Calculated properties

| compound | space group | system | method | result |
|---|---|---|---|---|
| Cd1 Mg2 O4 Zn1 | P3m1 | -2% biaxial strain parallel to (11-20) | PET-OMat-S (machine-learned potential) | strain energy per atom 5.301 meV atom⁻¹; mean biaxial stress (tension positive) -3.033 GPa |
| I2 Lu1 O2 Sc1 | P4mm | - | PBE+D3(BJ) | direction-averaged hole mass mh (harmonic mean) 0.628 m_e; isotropic shear modulus μ (Hill approximation) 25.23 GPa; Hill Young's modulus EH 62.73 GPa; single-crystal elastic constant C11 151.7 GPa; single-crystal elastic constant C12 33.97 GPa |